First-principles data

RaBeSiO4 [Cm]
functional: r2SCAN
avg. Bader charge (Ra): 1.69 e
avg. Bader charge (Be): 1.77 e
avg. Bader charge (Si): 3.33 e
avg. Bader charge (O): -1.70 e

MnInWO6 [P4_2nm]
functional: r2SCAN+U
avg. Bader charge (Mn): 1.90 e
avg. Bader charge (In): 2.05 e
avg. Bader charge (W): 3.23 e
avg. Bader charge (O): -1.20 e

La2Fe2B2C [C2/m]
functional: r2SCAN
avg. Bader charge (La): 1.50 e
avg. Bader charge (Fe): 0.13 e
avg. Bader charge (B): -0.93 e
avg. Bader charge (C): -1.41 e

Hf5MnZn4 [P4/mmm]
functional: r2SCAN
avg. Bader charge (Hf): 1.12 e
avg. Bader charge (Mn): -1.28 e
avg. Bader charge (Zn): -1.08 e

TlSr2RuO6 [C2/m]
functional: r2SCAN
avg. Bader charge (Tl): 1.63 e
avg. Bader charge (Sr): 1.64 e
avg. Bader charge (Ru): 2.13 e
avg. Bader charge (O): -1.17 e

FeNi2RhN [P4/mmm]
functional: r2SCAN
avg. Bader charge (Fe): 0.93 e
avg. Bader charge (Ni): 0.44 e
avg. Bader charge (Rh): -0.48 e
avg. Bader charge (N): -1.33 e

LaZn3As3 [P6_3/m]
functional: r2SCAN+rVV10
avg. Bader charge (La): 1.68 e
avg. Bader charge (Zn): 0.51 e
avg. Bader charge (As): -1.07 e

EuAgSb [P6_3/mmc]
functional: r2SCAN+rVV10
avg. Bader charge (Eu): 1.34 e
avg. Bader charge (Ag): -0.38 e
avg. Bader charge (Sb): -0.97 e

Sc6Pt5Ge [P2/m]
functional: r2SCAN
avg. Bader charge (Sc): 1.65 e
avg. Bader charge (Pt): -1.75 e
avg. Bader charge (Ge): -1.15 e

Ba3SrCu [P2_1/m]
functional: r2SCAN
avg. Bader charge (Ba): 0.42 e
avg. Bader charge (Sr): -0.21 e
avg. Bader charge (Cu): -1.04 e

Ba2Zn3In4Ge [P-4m2]
functional: r2SCAN
avg. Bader charge (Ba): 1.24 e
avg. Bader charge (Zn): -0.32 e
avg. Bader charge (In): -0.21 e
avg. Bader charge (Ge): -0.67 e

C12H16O3 [P-1]
functional: r2SCAN+rVV10
avg. Bader charge (C): 0.17 e
avg. Bader charge (H): 0.10 e
avg. Bader charge (O): -1.22 e

Ba2Pd4GaSn3 [P-4m2]
functional: r2SCAN
avg. Bader charge (Ba): 1.28 e
avg. Bader charge (Pd): -0.82 e
avg. Bader charge (Ga): 0.18 e
avg. Bader charge (Sn): 0.18 e

BaPd3AsP [Cmcm]
functional: r2SCAN
avg. Bader charge (Ba): 1.38 e
avg. Bader charge (Pd): -0.32 e
avg. Bader charge (As): -0.32 e
avg. Bader charge (P): -0.10 e

La6GeSi2Br3 [C2/m]
functional: r2SCAN+rVV10
avg. Bader charge (La): 1.45 e
avg. Bader charge (Ge): -1.96 e
avg. Bader charge (Si): -1.99 e
avg. Bader charge (Br): -0.92 e

Ba4ZnGa3 [Pmm2]
functional: r2SCAN
avg. Bader charge (Ba): 1.02 e
avg. Bader charge (Zn): -0.84 e
avg. Bader charge (Ga): -1.09 e

KGe3SbO9 [P-6c2]
functional: r2SCAN
avg. Bader charge (K): 0.91 e
avg. Bader charge (Ge): 2.52 e
avg. Bader charge (Sb): 3.20 e
avg. Bader charge (O): -1.30 e

TiRh5In4 [P4/mmm]
functional: r2SCAN
avg. Bader charge (Ti): 1.54 e
avg. Bader charge (Rh): -0.83 e
avg. Bader charge (In): 0.65 e

Ba3Pd2Ag7 [R-3m]
functional: r2SCAN
avg. Bader charge (Ba): 1.17 e
avg. Bader charge (Pd): -0.43 e
avg. Bader charge (Ag): -0.38 e

Rb2KAg3Bi2 [R-3m]
functional: r2SCAN+rVV10
avg. Bader charge (Rb): 0.72 e
avg. Bader charge (K): 0.79 e
avg. Bader charge (Ag): -0.23 e
avg. Bader charge (Bi): -0.77 e

LaRh2Sn [R-3m]
functional: r2SCAN
avg. Bader charge (La): 1.52 e
avg. Bader charge (Rh): -0.86 e
avg. Bader charge (Sn): 0.19 e

Cs3K2AgBi2 [R-3m]
functional: r2SCAN+rVV10
avg. Bader charge (Cs): 0.65 e
avg. Bader charge (K): 0.72 e
avg. Bader charge (Ag): -0.44 e
avg. Bader charge (Bi): -1.48 e

Li4FePo3O12 [P2]
functional: r2SCAN
avg. Bader charge (Li): 0.91 e
avg. Bader charge (Fe): 1.89 e
avg. Bader charge (Po): 2.86 e
avg. Bader charge (O): -1.18 e

Cu3Al [P4/mmm]
functional: r2SCAN
avg. Bader charge (Cu): -0.53 e
avg. Bader charge (Al): 1.59 e